Simulation summary

According to r²SCAN, vacancy-assisted Ca migration in Rh (space group Fm-3m) (on Rh's site, paired with a vacancy of Rh) has a QTAIM (Bader) net atomic charge of Ca at the saddle point of 1.23 e, a local magnetic moment on Ca in the transition state of 0 μB, a V_rel (saddle point) of 5.8 Å^3 and a shortest Ca–Rh separation in the transition-state geometry of 2.66 Å.
According to rev-vdW-DF2, MoO2F2 adsorbed on Mo(110) already carrying 3.6 C2H5 adsorbates per square nanometre (1.12 nm² cell) has a q_Bader(ads) of -1.91 e, a work function shift upon adsorption of 0.82 eV and a maximum harmonic vibrational wavenumber of the adsorbate of 556 cm-1.
At the r2SCAN on HSE06 geometries level, a Si-vacancy complex (SiC–VC) in cubic diamond (C) (charge 0, spin 1, about D3d symmetry, nucleus: C with 4 C at 1.52 to 1.55 Å, 1.52 Å from the atom with the most spin, mean of 12 alike) (remark: in a test radical the isotropic part was over 25% off the all-electron value) shows an isotropic ¹³C hyperfine coupling constant of -2.10 MHz and an anisotropic ¹³C HFC A_aniso (A∥ = A_iso + 2A_aniso) of 1.05 MHz.
At the CCSD(T)//ωB97X-D3(BJ) level, the gas-phase dissociation Si(CH2SiMe3)Cl3 → SiCl3 + CH2SiMe3 (remark: not checked against measurements) shows an energy required to break the bond at T = 0 K of 4.10 eV.
At the transition-state theory on PBEsol level, a single adsorbed silver atom on a pseudomorphic silver double layer supported on Pt(111) (remark: not checked against measurements; the added element's arrangement is assumed; only a scale, as the barrier is under 3 kT) shows a hopping rate per path in the easiest direction at 25 °C of 2.2e+11 s⁻¹, a hopping rate per path in the easiest direction at 100 °C of 3.1e+11 s⁻¹, a hopping rate per path in the easiest direction at 250 °C of 4.7e+11 s⁻¹ and a hopping rate per path in the easiest direction at 400 °C of 5.9e+11 s⁻¹.
At the HSE06 level, an O vacancy with added F near the interface of SiO2 on Si0.75Ge0.25(110) strained to Si (0.3 Å into the amorphous SiO2 from interface 1) (remark: one site in one model; shallow levels aren't counted) shows a lowest-energy charge state with the Fermi level at the Si0.75Ge0.25 valence band edge of 1 e and a most stable defect charge when the Fermi energy is at the bottom of the Si0.75Ge0.25 conduction band of -1 e.
According to RPBE//rev-vdW-DF2, the reaction Ni(CH2CHCH2)2* + H* → Ni(CH2CHCH2)* + CH3CHCH2* on Ni-terminated δ-Ni2Si(100) (axes b < a < c) precovered with 7.6 H per nm² (1.05 nm² cell) (remark: the layer rearranges into a higher form than its reference, and a lower one may exist; it binds differently on the clean surface) has a coverage-induced shift of the transition-state energy from its clean-surface value, both relative to the gas phase of 0.77 eV.
At the r2SCAN+rVV10 level, the reaction B-O + HBr → B-Br + H-O of one molecule with one B-O bond in amorphous Si28B6P4O75 (BPSG, 3 B : 2 P : 14 Si) (at one 1.36 Å bond picked as typical, with the attacked B bonded to 3 O, and the leaving O to 1 B and 1 Si at an angle of 137° to the bond) (remark: the glass is a bond-switching model; the attacked bond doesn't fully break) shows a calculated transition-state band gap at Γ of 4.94 eV and a calculated Eg(Γ) of the product cell of 5.06 eV.
According to r²SCAN, a C interstitial defect (C_i) in hafnium nitride (HfN) (space group Fm-3m) (another low site, C takes a site of N and pushes that atom out, C next to 1 N, host N displaced off the lattice sites, 0.01 Å from the nearest ideal N site) has a partial charge on carbon from Bader analysis of -1.27 e and a V_Bader(C) of 10.8 Å^3.
According to r²SCAN, substitutional Zn on the Al site complexed with a Cu interstitial defect (Zn_Al–Cu_i) in sapphire (Al2O3) (in its lowest form at each charge) (remark: not checked against measurements) has a trap level Et − Ev (1+/0) of 2.52 eV, a dε(+1/0)/dP, referenced to the VBM of 6 meV/GPa and a pressure coefficient of the energy separation from the (+1/0) level up to the CBM of 43 meV/GPa.
At the rev-vdW-DF2 level, the reaction Al(Me-amd)(C2H5)2* → Al(C2H5)2* + Me-amd* on Al-terminated NiAl(100) (Me-amd: N,N'-dimethylacetamidinate) (remark: this method missed its lab check; a bond is so stretched that an adsorbate may be little more than its pieces) shows a reaction barrier measured from the adsorbed reactant of 0.79 eV.
At the PBEsol on r2SCAN+rVV10 geometries level, a freestanding (-111)-oriented monoclinic ZrO2 (P21/c) thin film with a thickness of 6 cation layers (2×1 cell, bare, doped with 2 La for Zr and 1 O vacancy per 89 Å² cell, dopants in the outermost cation layer) (remark: the same calculation in r2SCAN+rVV10 missed its lab check) shows an energy of segregation from the slab's innermost layers (negative when energetically favourable) of -1.601 eV per La.